* hydroxylated α-cristobalite SiO<sub>2</sub>(101) (single silanols, 4.9 OH/nm²), band of the bend of CH bonded to two C and Mg (the 4th highest in wavenumber of 4 such; 3 modes per cell) at the reacting site after the step O-SiMe3* + MgCp2 → O-Mg(C5H5)* + Si(C5H5)Me3 (earlier: SiMe3(NMe2) binds at O-H and loses NMe2 as HNMe2), A<sub>cell</sub> = 1.6 nm²: PBEsol (remark: not checked against measurements; the product may have lower forms; rough, from few k-points) IR band intensity per simulation cell (sum over both field directions parallel to the surface) 87 km/mol